Computed values

r2SCAN + one-dimensional multiphonon theory with HSE06 coupling gives F on O's site next to a vacancy of Ga in β-Ga2O3 [C2/m] (on the Ga site with 4 O neighbours at a mean 1.84 Å and the O site with 3 Ga neighbours at a mean 1.91 Å, net spin 1 μB at charge -1 and 0 μB at charge -2, in a metastable form at charge -2) (remark: such values missed their lab check badly, and real capture can be far faster) a direct non-radiative multiphonon capture cross-section for electrons at 300 K, defect initially in charge state -1 of 5.2e-18 cm². HISS + one-dimensional multiphonon theory with HSE06 coupling predicts that Pt(Si)–Se(Si) in silicon (Si) (spin state with total moment 1 μB for defect charge +1 and 2 μB for defect charge 0) (remark: the spin is unsure; from an extrapolated curve; other routes probably dominate; such values missed their lab check badly, and real capture can be far faster) has a direct non-radiative multiphonon capture cross-section for electrons at 300 K, defect initially in charge state +1 of 4.3e-19 cm² and a σ_p (direct multiphonon, 300 K, q = 0) of 5.1e-24 cm². DD-r2SCAN + one-dimensional multiphonon theory with HSE06 coupling predicts that C(Si)–Ti(Si) in beta-silicon nitride (total spin moment of 1 μB in the -1 charge state and 0 μB in the -2 charge state, with a metastable structure in the -1 charge state) (remark: the spin is unsure; a lower electronic state was found; from an extrapolated curve; other routes probably dominate; such values missed their lab check badly, and real capture can be far faster) has a σ_p (direct multiphonon, 300 K, q = -2) of 5.8e-23 cm². DD-r2SCAN + one-dimensional multiphonon theory with HSE06 coupling gives Ge(Al)–V(N) in aluminum nitride (AlN) (spin state with total moment 0 μB for defect charge -2 and 1 μB for defect charge -3) (remark: such values missed their lab check badly, and real capture can be far faster) a direct non-radiative multiphonon capture cross-section for electrons at 300 K, defect initially in charge state -2 of 3.4e-20 cm². HISS + one-dimensional multiphonon theory with HSE06 coupling gives P(N)–Ga(i) in gallium nitride (GaN) (total spin moment of 0 μB in the +3 charge state and 1 μB in the +2 charge state, with a metastable structure in the +3 charge state) (remark: one charge is never the lowest (negative U); the repulsion is overstated; depends on where the coupling is taken; such values missed their lab check badly, and real capture can be far faster) a σ_p (direct multiphonon, 300 K, q = +2) of 1.7e-24 cm². HISS + one-dimensional multiphonon theory with HSE06 coupling gives C(Si)–V(Si) in 4H-silicon carbide [P63mc, No. 186] (hh configuration (hexagonal Si site + hexagonal Si site), total magnetic moment 1 μB for q = +1 and 0 μB for q = 0) (remark: the same atoms are lower as another defect; may be a broken-symmetry spin state; the spin is unsure; the carrier changes its orbital on the way; from an extrapolated curve; other routes probably dominate; such values missed their lab check badly, and real capture can be far faster) a direct non-radiative multiphonon capture cross-section for electrons at 300 K, defect initially in charge state +1 of 2.5e-17 cm². DD-r2SCAN + one-dimensional multiphonon theory with HSE06 coupling predicts that C on O's site in monoclinic ZrO2 [P21/c] (on the O site with 3 Zr neighbours at a mean 2.09 Å, net spin 1 μB at charge +1 and 0 μB at charge 0, in a metastable form at charge 0) (remark: one charge is never the lowest (negative U); other routes probably dominate; depends on where the coupling is taken; such values missed their lab check badly, and real capture can be far faster) has a direct non-radiative multiphonon capture cross-section for electrons at 300 K, defect initially in charge state +1 of 2.7e-18 cm².